Calculated properties

I-Cu2WSe4 by r²SCAN+rVV10 with the gap of HSE06, with independent particles => maximum refractive index over all polarization directions at a wavelength of 1550 nm 2.96